Calculated properties

r2SCAN with half a core hole run on amorphous In-Ga-Zn oxide (In:Ga:Zn = 1:3:6), O atom (of those within 4 Å) whose 1s level changes most at an O vacancy (charge +2) (remark: such values missed their lab check; a learned potential made the glass; some sites aren't minima in HSE06; most sites include a lasting rearrangement of the glass) finished: 37-site average of the O K-shell photoabsorption threshold Eth (0.25 Mb crossing, 1 eV smearing, calibrated to the experimental ZnO peak position) = 532.00 eV, minimum O K-edge absorption onset over 37 sites (cross-section threshold 0.25 Mb, 1 eV broadening, calibrated to the measured ZnO peak) = 531.02 eV, O K-edge onset (σ = 0.25 Mb, 1 eV broadening, calibrated to expt. ZnO peak, max. of 37 sites) = 532.77 eV, 1σ width of the distribution of O K-edge absorption onset energies over 37 sites = 0.49 eV, average O K-edge NEXAFS onset energy (4 sites each bonded to 2 Ga and 1 Zn, 0.25 Mb cross-section criterion, 1 eV broadening, aligned using the experimental ZnO peak) = 532.38 eV, average O K-edge NEXAFS onset energy (3 sites each bonded to 2 Ga and 2 Zn, 0.25 Mb cross-section criterion, 1 eV broadening, aligned using the experimental ZnO peak) = 532.38 eV
HSE06 on r2SCAN+rVV10 geometries run on tetragonal (P42/nmc) Hf0.5Zr0.5O2 with Zn on 3.12% of the cation sites and compensating vacancies on 1.56% of the O sites, clamped to the polar phase's (001) plane at +2% biaxial strain, in its own lowest orientation, one quasi-random Zr16Hf15ZnO63 cell (remark: the same calculation in r2SCAN+rVV10 missed its lab check; the tetragonal cell is distorted, and is tetragonal only on average) finished: energy relative to the polar orthorhombic Pca2_1 film = 35.1 meV per formula unit
RPBE//rev-vdW-DF2 run on HI adsorbed on Si-terminated MnP-type RhSi(011) (axes b < a < c) precovered with 8.8 I per nm², surface cell area 1.58 nm² (remark: the same calculation in rev-vdW-DF2 missed its lab check on clean surfaces; an adsorbed state may be short-lived; it binds differently on the clean surface) finished: ΔΔE_ads vs. clean surface (positive = weaker binding) = 0.03 eV
DFT-PBEsol run on cobalt substituted for silicon at the (113) twin boundary in C54-structured TiSi2, 1 solute atom per 0.72 nm², axes chosen with a < b < c (remark: not checked against measurements; the fracture surfaces are metastable; a lower, rearranged form isn't counted; may depend strongly on the coverage) finished: Rice-Wang change in work of separation per solute atom, solute left in its as-cleaved position (negative if embrittling) = 1.04 eV
r2SCAN on HSE06 geometries run on monoclinic ZrO2 in P21/c, Ca on Zr's site next to Si on Zr's site, charge -1, spin 1/2, about C1 symmetry (remark: this charge is never the stable one) finished: sum of Ca atomic spin populations = 0.01 electrons, sum of O atomic spin populations = 1.02 electrons, sum of Si atomic spin populations = 0.00 electrons, sum of Zr atomic spin populations = -0.02 electrons
RPBE on r2SCAN geometries run on tetragonal MoSi2 in I4/mmm, vacancy-mediated cobalt diffusion, occupying the Si lattice site, associated with a missing Si atom (remark: not checked against measurements; an upper bound; activation energies built on it missed their lab check) finished: in-plane migration barrier, (001) plane = 0.52 eV, upper bound on the migration barrier for three-dimensional diffusion = 2.02 eV
rev-vdW-DF2 run on subsurface interstitial O under the Co/Si-terminated CoSi(100) surface, the most weakly bound atom of an adsorbed layer of 10.3 O atoms/nm² (8 per cell), with the others left on the surface, most stable site up to 2.15 Å deep finished: maximum host-atom displacement induced by all O atoms in the cell = 1.04 Å, host-lattice strain energy per cell due to all O atoms = 3.75 eV
ωB97X-D3(BJ) run on gas-phase TS for protolytic formation of SiH(CH3)2(OCH2CH3) from SiH(CH3)3 and CH3CH2OH with release of CH4, reaction path with spin multiplicity 1 finished: interatomic distance R(Si-C) of the cleaving bond = 2.25 Å, Mayer bond order of the breaking Si–C bond = 0.64, interatomic distance R(H-O) of the cleaving bond = 1.10 Å, Mayer bond order of the breaking H–O bond = 0.57, length of the forming Si–O bond = 1.87 Å, Mayer bond index for the forming Si-O bond = 0.63
B3LYP-D4/C-PCM run on aqueous Si(OH)3-OSi(OH)2F + HF + H3O⁺ reaction (Si–O cleavage, SiO2 cluster model), with 3 extra water molecules treated explicitly, 1 mol L⁻¹ preassembled etchant, via an associative pathway (remark: this method missed its lab check; a lower path may exist) finished: ΔG at 25 °C from the lower to the upper of the two points defining the ωB97M-V barrier = 51.6 kJ mol⁻¹
DFT-PBEsol run on H/Si(001)-(2×1), band of the bend of SiH bonded to two Si and Sn (the higher in wavenumber of 2 such; one mode per cell) at the reacting site after the step H* + H* → H2(g) (at neighbouring atoms of two dimers in one row (Si-H and Sn-H)), cell area 2.4 nm² (remark: not checked against measurements; the product may have lower forms) finished: out-of-plane IR intensity per cell = 0.0 km/mol
LC-ωPBE-D3(BJ)/SMD//B3LYP-D4 run on aqueous H2O2 oxidation of the Si–H bond of SiH(NH2)2–H as a molecular model of hydrogen-rich nitride or polysilazane, multistep oxidation in 1 M etchant with 3 extra explicit solvent waters (remark: this method missed its lab check; the change with temperature is unreliable) finished: log₁₀(k_TST/s⁻¹) per bond (80 °C, [etchant] = 1 M) = 1.2
RPBE//rev-vdW-DF2 run on Al(iPr-amd)(CH3)* → Al(CH3)* + iPr-amd* on the Al-terminated Ni2Al3(10-11) surface, iPr-amd: N,N'-diisopropylacetamidinate (remark: this method puts whole depositions too far uphill) finished: reaction energy with each species adsorbed separately = -0.73 eV